When monoclinic Cd4Hg2Se4TeS (Cm, monoclinic) is calculated with DFT-PBEsol, the lowest zone-centre optic mode frequency (negative when imaginary) is 20.17 cm⁻¹. We ran rev-vdW-DF2 on monoclinic InAu2Sb (Pm, monoclinic) and found that its cell volume per atom is 22.6 Å³ per atom. We ran DFT-PBEsol on orthorhombic Ca2NiPtGa (Imm2, orthorhombic) (at 4.5 GPa) (remark: without LO-TO splitting) and found that its highest-frequency Γ mode without LO–TO splitting is 252 cm⁻¹. We ran r2SCAN+rVV10 on Te4As3PI4 (P3m1) (remark: doubtful: it includes the strain energy of another functional's geometry) and found that its formation energy per atom is -0.21 eV/atom. We ran DFT-PBEsol on tetragonal MgSc2GeN4 (I-42m, tetragonal) and found that its directionally averaged hole effective mass (harmonic mean) is 4.036 m₀, its arithmetic mean of the Voigt and Reuss shear moduli is 49.30 GPa, its E_Hill is 132.9 GPa, its second-order elastic constant C11 is 185.8 GPa and its second-order elastic constant C12 is 123.9 GPa. When TaTiCN (Imm2) is calculated with r2SCAN+rVV10, the D(E) averaged from about 0.2 eV below to about 0.2 eV above EF is 0.498 states/eV per atom and the average Fermi velocity is 2.273 10⁵ m/s. We ran DFT-r2SCAN on RbIn2TlSe4 (P-6m2) (+2% biaxial strain in the (10-10) plane, other dimensions held) and found that its E(ε) − E(0) is 6.345 meV/atom and its average of the two in-plane principal stresses (tension taken as positive) is 1.725 GPa. We ran DFT-HSE06 on tetragonal Li3SbSe4 (I-42m, tetragonal) and found that its theoretical energy gap is 2.47 eV. We ran DFT-PBEsol on Na2HgSnSSe3 (Cm) and found that its K0 is 23 GPa. We ran DFT-HSE06 on trigonal SrMg7O8 (P3m1, trigonal) and found that its formation energy per atom is -2.67 eV/atom. When Y2IrSi (Amm2) is calculated with DFT-r2SCAN, the formation energy per atom is -0.95 eV/atom. We ran DFT-PBEsol on ErCoZn (Imma) and found that its D(E) averaged from about 0.2 eV below to about 0.2 eV above EF is 2.686 states/eV per atom, its spin polarisation in the vicinity of the Fermi level is -79.89 % and its maximum spin magnetic moment on a single atom is 2.493 Bohr magnetons.